Computed values

Q: What does MACE-MPA-0 (machine-learned potential) give for a neutral O-site vacancy in CuBiOTe (P4/nmm) (supercell size: 32 atoms, reference: pure elements) (remark: doubtful)?
A: The formation energy is 3.1 eV.

Task: estimate the DFT-PBEsol result for the (100) surface of WGeSi (I4mm) (6.5 Å film).
Answer: work function 4.9 eV

Task: estimate the DFT-PBE result for a neutral O interstitial in Cu2OSe (P-4m2) (32-atom cell, from the pure elements).
Answer: formation energy -0.1 eV

Q: What does PET-MAD-S 1.6 (machine-learned potential) give for the (010) surface of InGaN2 (Pmc21) (17.5 Å film)?
A: The surface energy is 1.6 J/m2.

Q: What does DFT-PBEsol give for the (100) face of Cd$_3$SeTe$_2$ (I-4m2) (6.7 Å thick)?
A: The calculated smallest direct gap is 1.337 eV.

Q: What does PET-MAD-S 1.6+D3(BJ) (machine-learned potential) give for a neutral In vacancy (next to 1 In and 3 Se) in In2SeS (R3m) (28-atom cell, from the pure elements)?
A: The formation energy is 2.4 eV.

Task: estimate the rev-vdW-DF2 result for a sheet of LiFeI4 (C2/m) (2 layers).
Answer: net magnetic moment 0.7 μB/atom

Task: estimate the DFT (LDA) result for the (110) face of D03 Cu$_3$Al (8.3 Å thick).
Answer: work function 4.7 eV

Q: What does PBE0@PBE give for the (11-20) face of InAl$_2$BP$_4$ (P3m1) (7.5 Å thick)?
A: The electron affinity is 3.3 eV.

Q: What does DFT-PBEsol give for the (100) face of TiNbCu$_2$ (P2/m) (14.4 Å thick)?
A: The calculated band gap is 0.0 eV.

Q: What does DFT-PBEsol give for the (11-20) surface of Al2GaP2As (P3m1) (3.9 Å film)?
A: The calculated smallest direct gap is 2.057 eV.

Task: estimate the revPBE result for a neutral H interstitial defect in Ba$_2$TiO$_4$ (I4/mmm) (35-atom supercell).
Answer: net spin moment of the cell 1 μB and largest spin moment on one atom 0.354 μB

Task: estimate the RPBE result for a neutral Li interstitial defect in WS$_3$ (Imma) (sulfur-rich, 32 atoms/cell) (remark: doubtful: it includes the strain energy of another functional's geometry).
Answer: formation energy -1.5 eV

Q: What does SevenNet-0 (machine-learned potential) give for a neutral O-site vacancy (next to 4 Ge) in SnGeO$_2$ (P4/nmm) (supercell size: 32 atoms, reference: pure elements) (remark: doubtful: it includes the strain energy of another functional's geometry)?
A: The formation energy is 3.3 eV.

Q: What does B3LYP give for Cs$_2$SnI$_4$Cl$_2$ (I4/mmm)?
A: The calculated band gap is 1.8 eV.

Q: What does DFT-PBE give for the (11-20) face of AgCrS$_2$ (R3m) (5.3 Å thick)?
A: The largest spin moment on one atom is 2.756 μB.